Relaxed structures from a DFT study of these cases:
- interstitial H in TiSi2 (Cmcm)
- interstitial H next to a vacancy of Ti in TiSi2 (Cmcm)
- off-center H on Si's site in TiSi2 (Cmcm)

They can include metastable forms and reference structures, such as a clean host or a free molecule. Learned potentials proposed many of the starting structures, and made any amorphous part.

A periodic cell (HSi144Ti71), relaxed in r2SCAN:
216
Lattice="-10.5825 0 -10.6963 10.5825 0 -10.6963 10.5825 -13.5139 0" pbc="T T T"
Ti 7.06 -12.124 -18.718
Ti 10.585 -12.124 -18.718
Si 5.295 -10.131 -18.721
Si 8.821 -10.134 -18.719
Si 7.058 -7.552 -18.719
Si 3.521 -7.473 -18.722
Ti 5.283 -5.363 -18.72
Si 3.503 -3.443 -18.716
Si -1.756 -0.81 -18.718
Si 1.763 -0.789 -18.717
Si 3.459 -5.862 -16.978
Si 1.765 -3.491 -16.968
Si 8.823 -12.737 -16.938
Si 12.346 -12.737 -16.931
Si 7.057 -10.138 -16.935
Si 10.585 -10.143 -16.934
Ti 5.303 -8.153 -16.945
Ti 8.824 -8.153 -16.936
Si 7.051 -5.976 -16.934
Si 5.293 -3.386 -16.937
Ti 0.008 -1.418 -16.938
Ti 3.52 -1.414 -16.937
Ti 3.523 -12.114 -15.157
Ti 7.057 -12.122 -15.154
Ti 10.584 -12.123 -15.153
Ti 14.11 -12.122 -15.153
Si 1.76 -10.121 -15.158
Si 5.292 -10.127 -15.157
Si 8.82 -10.133 -15.151
Si 0 -7.465 -15.196
Si 3.536 -7.484 -15.187
Si 7.056 -7.548 -15.151
Ti 8.818 -5.364 -15.156
Si -3.527 -3.372 -15.151
Si 7.052 -3.374 -15.153
Si -5.292 -0.785 -15.155
Si -1.76 -0.793 -15.152
Si 1.764 -0.806 -15.151
Si 5.288 -0.794 -15.153
Si 12.347 -10.128 -15.146
Si 10.585 -7.55 -15.149
Ti -1.773 -5.358 -15.137
Ti 5.293 -5.368 -15.147
Ti 1.767 -5.347 -15.113
Si 0.003 -3.364 -15.137
Si 3.525 -3.369 -15.141
Si 5.288 -12.726 -13.37
Si 8.818 -12.725 -13.371
Si 12.347 -12.728 -13.373
Si 15.875 -12.725 -13.371
Si 3.526 -10.135 -13.377
Si 7.053 -10.141 -13.372
Si 10.584 -10.136 -13.364
Si 14.109 -10.135 -13.363
Ti 8.82 -8.152 -13.369
Ti 1.765 -8.138 -13.39
Ti 5.287 -8.15 -13.377
Ti 12.346 -8.142 -13.355
Si -0.011 -5.966 -13.358
Si 3.54 -5.971 -13.359
Si 7.058 -5.966 -13.368
Si 10.574 -5.972 -13.375
Si -1.765 -3.38 -13.367
Si 1.765 -3.37 -13.362
Si 5.291 -3.383 -13.37
Si 8.821 -3.386 -13.367
Ti -3.53 -1.394 -13.369
Ti -0.002 -1.387 -13.362
Ti 3.53 -1.388 -13.363
Ti 7.057 -1.394 -13.369
Ti 0.001 -12.12 -11.59
Ti 3.525 -12.122 -11.587
Ti 7.05 -12.123 -11.589
Ti 10.582 -12.123 -11.588
Ti 14.111 -12.121 -11.588
Ti 17.642 -12.12 -11.589
Si -1.762 -10.129 -11.591
Si 1.764 -10.127 -11.594
Si 5.288 -10.133 -11.591
Si 8.816 -10.132 -11.59
Si 12.346 -10.121 -11.576
Si 15.875 -10.127 -11.587
Si 0.004 -7.551 -11.593
Si 3.524 -7.551 -11.59
Si 7.049 -7.553 -11.594
Si -3.524 -7.55 -11.592
Si 10.571 -7.491 -11.555
Si 14.119 -7.487 -11.554
Ti -5.299 -5.37 -11.58
Ti -1.767 -5.362 -11.58
Ti 1.764 -5.358 -11.591
Ti 5.293 -5.363 -11.582
Ti 8.824 -5.371 -11.58
Ti 12.345 -5.358 -11.609
Si -3.535 -3.376 -11.583
Si -0.002 -3.37 -11.582
Si 3.53 -3.371 -11.583
Si 7.061 -3.375 -11.584
Si 10.587 -3.371 -11.592
Si -8.82 -0.807 -11.588
Si -5.298 -0.794 -11.587
Si -1.767 -0.785 -11.585
Si 1.764 -0.781 -11.583
Si 5.294 -0.784 -11.585
Si 8.824 -0.793 -11.587
Si 1.763 -12.737 -9.808
Si 5.286 -12.739 -9.801
Si 8.817 -12.722 -9.805
Si 12.347 -12.715 -9.805
Si 15.875 -12.72 -9.805
Si 19.406 -12.736 -9.803
Si 0.002 -10.143 -9.807
Si 3.524 -10.144 -9.806
Si 7.049 -10.142 -9.81
Si 10.575 -10.135 -9.804
Si 14.117 -10.133 -9.801
Si 17.641 -10.139 -9.809
Ti -1.757 -8.153 -9.806
Ti 1.763 -8.152 -9.805
Ti 5.284 -8.154 -9.805
Ti 8.792 -8.166 -9.816
Ti 12.344 -8.154 -9.823
Ti 15.888 -8.157 -9.799
Si -3.535 -5.977 -9.806
Si -0.001 -5.972 -9.806
Si 3.528 -5.972 -9.805
Si 7.057 -5.98 -9.809
Si 12.343 -3.485 -9.769
Si -5.292 -3.386 -9.8
Si -1.767 -3.381 -9.802
Si 1.764 -3.381 -9.802
Si 5.293 -3.381 -9.803
Si 8.817 -3.384 -9.801
Ti -7.066 -1.417 -9.799
Ti -3.528 -1.392 -9.805
Ti -0.001 -1.391 -9.803
Ti 3.529 -1.392 -9.803
Ti 7.055 -1.392 -9.805
Ti 10.589 -1.412 -9.801
Si 10.688 -5.873 -9.746
Si 13.997 -5.872 -9.741
Ti 3.524 -12.125 -8.021
Ti 7.051 -12.123 -8.021
Ti 10.583 -12.12 -8.022
Ti 14.111 -12.121 -8.022
Si 1.764 -10.135 -8.022
Si 5.29 -10.134 -8.022
Si 8.819 -10.13 -8.026
Si 12.348 -10.123 -8.031
Si 7.056 -7.553 -8.023
Si 0.001 -7.544 -8.022
Si 3.528 -7.545 -8.022
Si 10.564 -7.499 -8.04
Ti -1.77 -5.362 -8.022
Ti 1.764 -5.363 -8.021
Ti 5.299 -5.363 -8.022
Ti 8.827 -5.365 -8.027
Si -3.534 -3.374 -8.021
Si -0.002 -3.374 -8.022
Si 3.529 -3.374 -8.022
Si 7.059 -3.372 -8.023
Si 10.608 -3.443 -8.023
Si -5.3 -0.813 -8.021
Si -1.765 -0.785 -8.022
Si 1.764 -0.784 -8.024
Si 5.292 -0.784 -8.022
H 11.861 -6.611 -7.191
Ti 12.347 -8.128 -6.251
Si 10.633 -5.771 -6.28
Si 5.288 -12.738 -6.242
Si 8.818 -12.723 -6.24
Si 12.346 -12.723 -6.241
Si 15.874 -12.721 -6.24
Si 3.527 -10.143 -6.238
Si 7.057 -10.137 -6.24
Si 10.581 -10.136 -6.244
Si 14.119 -10.133 -6.249
Ti 1.764 -8.152 -6.239
Ti 5.29 -8.152 -6.24
Ti 8.832 -8.144 -6.25
Si 0 -5.972 -6.237
Si 3.528 -5.971 -6.237
Si 7.06 -5.974 -6.237
Si -1.766 -3.382 -6.24
Si 1.764 -3.382 -6.24
Si 5.293 -3.382 -6.239
Si 8.813 -3.382 -6.239
Ti -3.527 -1.393 -6.238
Ti -0.001 -1.393 -6.24
Ti 3.528 -1.393 -6.241
Ti 7.053 -1.393 -6.239
Ti 7.054 -12.119 -4.458
Ti 10.583 -12.117 -4.459
Si 5.291 -10.13 -4.455
Si 8.82 -10.126 -4.463
Si 3.526 -7.55 -4.453
Si 7.056 -7.545 -4.455
Ti 1.763 -5.36 -4.451
Ti 5.291 -5.364 -4.459
Si -0.002 -3.372 -4.459
Si 3.528 -3.371 -4.459
Si -1.765 -0.786 -4.458
Si 1.763 -0.785 -4.46
Si 8.82 -12.725 -2.675
Si 12.346 -12.73 -2.672
Si 7.057 -10.138 -2.676
Si 10.583 -10.133 -2.682
Ti 5.29 -8.149 -2.671
Ti 8.826 -8.145 -2.687
Si 3.535 -5.971 -2.679
Si 7.049 -5.964 -2.67
Si 1.763 -3.375 -2.675
Si 5.287 -3.385 -2.669
Ti -0.001 -1.391 -2.679
Ti 3.527 -1.39 -2.679
Si 3.522 -3.372 -0.896

A periodic cell (HSi144Ti71), relaxed in r2SCAN:
216
Lattice="-10.5825 0 -10.6963 10.5825 0 -10.6963 10.5825 -13.5139 0" pbc="T T T"
Ti 7.06 -12.125 -18.719
Ti 10.585 -12.123 -18.719
Si 5.291 -10.131 -18.719
Si 8.819 -10.133 -18.719
Si 7.053 -7.551 -18.719
Si 3.495 -7.472 -18.719
Ti 5.273 -5.36 -18.719
H 1.764 -3.949 -18.719
Si 3.566 -3.412 -18.719
Si -1.759 -0.812 -18.719
Si 1.764 -0.774 -18.719
Si 3.424 -5.883 -16.989
Si 8.823 -12.738 -16.938
Si 12.346 -12.73 -16.931
Si 7.055 -10.138 -16.935
Si 10.584 -10.142 -16.934
Ti 5.298 -8.154 -16.946
Ti 8.822 -8.153 -16.936
Si 7.046 -5.976 -16.935
Si 1.764 -3.449 -16.898
Si 5.304 -3.392 -16.925
Ti 0.011 -1.426 -16.943
Ti 3.516 -1.426 -16.943
Ti 3.528 -12.119 -15.154
Ti 7.058 -12.121 -15.153
Ti 10.584 -12.124 -15.153
Ti 14.109 -12.124 -15.153
Si 5.291 -10.126 -15.156
Si 8.82 -10.132 -15.151
Si -0.009 -7.49 -15.182
Si 3.537 -7.49 -15.182
Si 7.055 -7.55 -15.152
Si 10.584 -7.549 -15.151
Ti -1.762 -5.371 -15.152
Ti 5.289 -5.371 -15.152
Ti 8.817 -5.365 -15.159
Si -3.527 -3.376 -15.153
Si 7.054 -3.376 -15.153
Si -5.29 -0.783 -15.156
Si -1.759 -0.794 -15.152
Si 1.764 -0.806 -15.15
Si 5.286 -0.794 -15.152
Si 12.346 -10.129 -15.147
Ti 1.764 -5.351 -15.134
Si -0.011 -3.374 -15.131
Si 3.538 -3.374 -15.131
Si 5.291 -12.725 -13.37
Si 8.819 -12.725 -13.371
Si 12.346 -12.729 -13.371
Si 15.873 -12.725 -13.371
Si 3.526 -10.136 -13.378
Si 7.055 -10.14 -13.37
Si 10.584 -10.136 -13.363
Si 14.109 -10.136 -13.363
Ti 5.29 -8.151 -13.372
Ti 8.821 -8.151 -13.368
Ti 1.764 -8.14 -13.385
Ti 12.346 -8.14 -13.356
Si -0.008 -5.97 -13.363
Si 3.536 -5.97 -13.363
Si 7.055 -5.967 -13.37
Si 10.574 -5.97 -13.378
Si -1.765 -3.385 -13.367
Si 1.764 -3.371 -13.361
Si 5.293 -3.385 -13.367
Si 8.817 -3.385 -13.374
Ti -3.528 -1.395 -13.37
Ti -0.002 -1.391 -13.361
Ti 3.53 -1.391 -13.361
Ti 7.055 -1.395 -13.37
Ti 0.001 -12.124 -11.587
Ti 3.526 -12.124 -11.587
Ti 7.052 -12.121 -11.588
Ti 10.582 -12.119 -11.587
Ti 14.11 -12.119 -11.587
Ti 17.64 -12.121 -11.588
Si -1.762 -10.132 -11.589
Si 1.764 -10.129 -11.594
Si 5.29 -10.132 -11.589
Si 8.819 -10.126 -11.585
Si 12.346 -10.121 -11.577
Si 15.874 -10.126 -11.585
Si -3.528 -7.55 -11.589
Si 0.002 -7.549 -11.59
Si 3.526 -7.549 -11.59
Si 7.055 -7.55 -11.589
Si 10.573 -7.49 -11.559
Si 14.119 -7.49 -11.559
Ti -5.293 -5.371 -11.589
Ti -1.766 -5.365 -11.582
Ti 1.764 -5.359 -11.59
Ti 5.293 -5.365 -11.582
Ti 8.821 -5.371 -11.589
Ti 12.346 -5.351 -11.607
Si -3.528 -3.376 -11.588
Si -0.002 -3.371 -11.581
Si 3.53 -3.371 -11.581
Si 7.056 -3.376 -11.588
Si 10.572 -3.374 -11.61
Si -8.819 -0.806 -11.591
Si -5.296 -0.794 -11.588
Si -1.765 -0.783 -11.585
Si 1.764 -0.782 -11.582
Si 5.293 -0.783 -11.585
Si 8.824 -0.794 -11.588
Si 1.764 -12.73 -9.81
Si 5.287 -12.738 -9.802
Si 8.818 -12.72 -9.804
Si 12.346 -12.715 -9.804
Si 15.875 -12.72 -9.804
Si 19.405 -12.738 -9.802
Si 0.001 -10.142 -9.807
Si 3.526 -10.142 -9.807
Si 7.055 -10.138 -9.806
Si 10.579 -10.131 -9.799
Si 14.114 -10.131 -9.799
Si 17.637 -10.138 -9.806
Ti -1.76 -8.153 -9.804
Ti 1.764 -8.152 -9.806
Ti 5.288 -8.153 -9.804
Ti 8.812 -8.154 -9.795
Ti 15.881 -8.154 -9.795
Ti 12.346 -8.145 -9.819
Si -3.537 -5.976 -9.806
Si -0.001 -5.971 -9.806
Si 3.528 -5.971 -9.806
Si 7.064 -5.976 -9.806
Si 10.686 -5.883 -9.752
Si 14.007 -5.883 -9.752
Si -5.279 -3.392 -9.816
Si -1.765 -3.382 -9.803
Si 1.764 -3.381 -9.802
Si 5.292 -3.382 -9.803
Si 8.806 -3.392 -9.816
Si 12.346 -3.449 -9.843
Ti -7.066 -1.426 -9.798
Ti -3.525 -1.394 -9.807
Ti 0 -1.392 -9.802
Ti 3.528 -1.392 -9.802
Ti 7.053 -1.394 -9.807
Ti 10.594 -1.426 -9.798
Ti 3.525 -12.123 -8.022
Ti 7.05 -12.125 -8.022
Ti 10.582 -12.122 -8.022
Ti 14.11 -12.122 -8.022
Si 1.764 -10.134 -8.022
Si 5.291 -10.133 -8.022
Si 8.819 -10.131 -8.022
Si 12.346 -10.119 -8.022
Si 7.057 -7.551 -8.022
Si 0 -7.545 -8.022
Si 3.528 -7.545 -8.022
Si 10.615 -7.472 -8.022
Ti -1.772 -5.361 -8.022
Ti 1.764 -5.363 -8.022
Ti 5.299 -5.361 -8.022
Ti 8.837 -5.36 -8.022
Si -3.534 -3.371 -8.022
Si -0.002 -3.373 -8.022
Si 3.529 -3.373 -8.022
Si 7.062 -3.371 -8.022
Si 10.544 -3.412 -8.022
Si -5.296 -0.812 -8.022
Si -1.765 -0.784 -8.022
Si 1.764 -0.781 -8.022
Si 5.293 -0.784 -8.022
Si 10.686 -5.883 -6.293
Si 5.287 -12.738 -6.242
Si 8.818 -12.72 -6.24
Si 12.346 -12.715 -6.24
Si 15.875 -12.72 -6.24
Si 3.526 -10.142 -6.238
Si 7.055 -10.138 -6.238
Si 10.579 -10.131 -6.246
Si 14.114 -10.131 -6.246
Ti 1.764 -8.152 -6.239
Ti 5.288 -8.153 -6.24
Ti 8.812 -8.154 -6.25
Ti 12.346 -8.145 -6.226
Si -0.001 -5.971 -6.239
Si 3.528 -5.971 -6.239
Si 7.064 -5.976 -6.238
Si -1.765 -3.382 -6.242
Si 1.764 -3.381 -6.243
Si 5.292 -3.382 -6.242
Si 8.806 -3.392 -6.228
Ti -3.525 -1.394 -6.237
Ti 0 -1.392 -6.242
Ti 3.528 -1.392 -6.242
Ti 7.053 -1.394 -6.237
Ti 7.052 -12.121 -4.457
Ti 10.582 -12.119 -4.458
Si 5.29 -10.132 -4.455
Si 8.819 -10.126 -4.459
Si 12.346 -10.121 -4.468
Si 3.526 -7.549 -4.454
Si 7.055 -7.55 -4.455
Ti 1.764 -5.359 -4.454
Ti 5.293 -5.365 -4.462
Si -0.002 -3.371 -4.464
Si 3.53 -3.371 -4.464
Si -1.765 -0.783 -4.459
Si 1.764 -0.782 -4.463
Si 8.819 -12.725 -2.674
Si 12.346 -12.729 -2.673
Si 7.055 -10.14 -2.674
Si 10.584 -10.136 -2.681
Ti 5.29 -8.151 -2.672
Ti 8.821 -8.151 -2.676
Si 3.536 -5.97 -2.681
Si 7.055 -5.967 -2.674
Si 1.764 -3.371 -2.683
Si 5.293 -3.385 -2.678
Ti -0.002 -1.391 -2.684
Ti 3.53 -1.391 -2.684
Si 3.538 -3.374 -0.914

A periodic cell (HSi144Ti71), relaxed in r2SCAN:
216
Lattice="-10.5825 0 -10.6963 10.5825 0 -10.6963 10.5825 -13.5139 0" pbc="T T T"
Ti 7.061 -12.125 -18.719
Ti 10.585 -12.122 -18.719
Si 5.298 -10.137 -18.719
Si 8.821 -10.133 -18.719
Si 7.056 -7.553 -18.719
Si 3.579 -7.452 -18.719
Ti 5.275 -5.355 -18.719
Si 3.502 -3.431 -18.719
Si -1.756 -0.809 -18.719
Si 1.764 -0.783 -18.719
Si 3.434 -5.841 -16.981
Si 1.764 -3.476 -16.969
Si 8.823 -12.736 -16.938
Si 12.346 -12.733 -16.931
Si 7.059 -10.141 -16.933
Si 10.585 -10.142 -16.933
Ti 5.305 -8.162 -16.939
Ti 8.824 -8.153 -16.935
Si 7.047 -5.976 -16.934
Si 5.292 -3.38 -16.938
Ti 0.008 -1.409 -16.938
Ti 3.519 -1.409 -16.938
Ti 3.527 -12.12 -15.155
Ti 7.058 -12.121 -15.152
Ti 10.584 -12.12 -15.151
Ti 14.109 -12.12 -15.151
Si 5.292 -10.13 -15.155
Si -0.007 -7.482 -15.191
Si 3.535 -7.482 -15.191
Ti -1.76 -5.367 -15.155
Ti 5.287 -5.367 -15.155
Ti 8.817 -5.363 -15.157
Si -3.523 -3.374 -15.155
Si 7.05 -3.374 -15.155
Si -5.289 -0.786 -15.155
Si -1.759 -0.793 -15.152
Si 1.764 -0.803 -15.151
Si 5.287 -0.793 -15.152
Si 8.822 -10.131 -15.149
Si 12.346 -10.126 -15.144
Si 7.058 -7.547 -15.149
Si 10.586 -7.55 -15.148
Ti 1.764 -5.352 -15.132
Si 0.004 -3.366 -15.145
Si 3.523 -3.366 -15.145
Si 5.291 -12.725 -13.371
Si 8.819 -12.725 -13.37
Si 12.346 -12.727 -13.371
Si 15.873 -12.725 -13.37
Si 3.526 -10.134 -13.38
Si 7.055 -10.138 -13.37
Si 10.584 -10.134 -13.36
Si 14.108 -10.134 -13.36
Ti 1.764 -8.139 -13.394
Ti 5.288 -8.149 -13.377
Ti 8.822 -8.149 -13.364
Si -0.008 -5.97 -13.364
Si 3.535 -5.97 -13.364
Si 7.055 -5.963 -13.37
Si 10.575 -5.97 -13.377
Si -1.762 -3.383 -13.372
Si 1.764 -3.372 -13.367
Si 5.289 -3.383 -13.372
Si 8.821 -3.383 -13.369
Ti -3.528 -1.394 -13.37
Ti -0.001 -1.389 -13.364
Ti 3.529 -1.389 -13.364
Ti 7.055 -1.394 -13.37
Ti 12.346 -8.139 -13.347
Ti 0.001 -12.12 -11.59
Ti 3.526 -12.12 -11.59
Ti 7.052 -12.121 -11.588
Ti 10.583 -12.12 -11.586
Ti 14.11 -12.12 -11.586
Ti 17.641 -12.121 -11.588
Si -1.761 -10.131 -11.592
Si 1.764 -10.126 -11.597
Si 5.288 -10.131 -11.592
Si 8.818 -10.13 -11.585
Si 12.346 -10.121 -11.567
Si 15.874 -10.13 -11.585
Si -3.525 -7.547 -11.592
Si 0.003 -7.55 -11.593
Si 3.524 -7.55 -11.593
Si 7.052 -7.547 -11.592
Ti -5.295 -5.367 -11.586
Ti -1.766 -5.363 -11.583
Ti 1.764 -5.358 -11.593
Ti 5.293 -5.363 -11.583
Ti 8.823 -5.367 -11.586
Ti 12.346 -5.352 -11.608
Si -3.532 -3.374 -11.586
Si -0.002 -3.371 -11.584
Si 3.529 -3.371 -11.584
Si 7.06 -3.374 -11.586
Si 10.587 -3.366 -11.595
Si -8.819 -0.803 -11.589
Si -5.296 -0.793 -11.588
Si -1.766 -0.786 -11.586
Si 1.764 -0.784 -11.584
Si 5.293 -0.786 -11.586
Si 8.823 -0.793 -11.588
Si 10.575 -7.482 -11.55
Si 14.117 -7.482 -11.55
Si 1.764 -12.733 -9.81
Si 5.287 -12.736 -9.803
Si 8.817 -12.723 -9.805
Si 12.346 -12.722 -9.804
Si 15.876 -12.723 -9.805
Si 19.406 -12.736 -9.803
Si 0.002 -10.142 -9.807
Si 3.525 -10.142 -9.807
Si 7.051 -10.141 -9.808
Si 10.575 -10.138 -9.797
Si 14.118 -10.138 -9.797
Si 17.641 -10.141 -9.808
Ti -1.759 -8.153 -9.806
Ti 1.764 -8.151 -9.807
Ti 5.286 -8.153 -9.806
Ti 8.805 -8.162 -9.802
Ti 15.887 -8.162 -9.802
Ti 12.346 -8.14 -9.793
Si -3.535 -5.976 -9.806
Si -0.001 -5.972 -9.807
Si 3.528 -5.972 -9.807
Si 7.063 -5.976 -9.806
Si 10.676 -5.841 -9.759
Si 14.017 -5.841 -9.759
Si 12.346 -3.476 -9.771
Si -5.29 -3.38 -9.803
Si -1.766 -3.381 -9.804
Si 1.764 -3.382 -9.803
Si 5.294 -3.381 -9.804
Si 8.818 -3.38 -9.803
Ti -7.063 -1.409 -9.803
Ti -3.527 -1.392 -9.806
Ti -0.001 -1.393 -9.804
Ti 3.529 -1.393 -9.804
Ti 7.055 -1.392 -9.806
Ti 10.591 -1.409 -9.803
Ti 3.525 -12.122 -8.022
Ti 7.049 -12.125 -8.022
Ti 10.581 -12.126 -8.022
Ti 14.112 -12.126 -8.022
Si 1.764 -10.133 -8.022
Si 5.289 -10.133 -8.022
Si 8.812 -10.137 -8.022
Si 12.346 -10.147 -8.022
Si 7.054 -7.553 -8.022
Si 0 -7.545 -8.022
Si 3.527 -7.545 -8.022
Si 10.531 -7.452 -8.022
H 12.346 -7.296 -8.022
Ti -1.772 -5.362 -8.022
Ti 1.764 -5.362 -8.022
Ti 5.3 -5.362 -8.022
Ti 8.835 -5.355 -8.022
Si -3.534 -3.371 -8.022
Si -0.003 -3.374 -8.022
Si 3.53 -3.374 -8.022
Si 7.061 -3.371 -8.022
Si 10.608 -3.431 -8.022
Si -5.299 -0.809 -8.022
Si -1.766 -0.786 -8.022
Si 1.764 -0.787 -8.022
Si 5.293 -0.786 -8.022
Ti 12.346 -8.14 -6.252
Si 10.676 -5.841 -6.285
Si 5.287 -12.736 -6.241
Si 8.817 -12.723 -6.239
Si 12.346 -12.722 -6.241
Si 15.876 -12.723 -6.239
Si 3.525 -10.142 -6.237
Si 7.051 -10.141 -6.237
Si 10.575 -10.138 -6.247
Si 14.118 -10.138 -6.247
Ti 1.764 -8.151 -6.238
Ti 5.286 -8.153 -6.239
Ti 8.805 -8.162 -6.243
Si -0.001 -5.972 -6.237
Si 3.528 -5.972 -6.237
Si 7.063 -5.976 -6.238
Si -1.766 -3.381 -6.24
Si 1.764 -3.382 -6.241
Si 5.294 -3.381 -6.24
Si 8.818 -3.38 -6.241
Ti -3.527 -1.392 -6.238
Ti -0.001 -1.393 -6.241
Ti 3.529 -1.393 -6.241
Ti 7.055 -1.392 -6.238
Ti 7.052 -12.121 -4.456
Ti 10.583 -12.12 -4.459
Si 5.288 -10.131 -4.453
Si 8.818 -10.13 -4.459
Si 12.346 -10.121 -4.477
Si 3.524 -7.55 -4.452
Si 7.052 -7.547 -4.453
Ti 1.764 -5.358 -4.452
Ti 5.293 -5.363 -4.461
Si -0.002 -3.371 -4.46
Si 3.529 -3.371 -4.46
Si -1.766 -0.786 -4.459
Si 1.764 -0.784 -4.46
Si 8.819 -12.725 -2.674
Si 12.346 -12.727 -2.673
Si 7.055 -10.138 -2.674
Si 10.584 -10.134 -2.684
Ti 5.288 -8.149 -2.668
Ti 8.822 -8.149 -2.68
Si 3.535 -5.97 -2.68
Si 7.055 -5.963 -2.674
Si 1.764 -3.372 -2.678
Si 5.289 -3.383 -2.673
Ti -0.001 -1.389 -2.681
Ti 3.529 -1.389 -2.681
Si 3.523 -3.366 -0.899
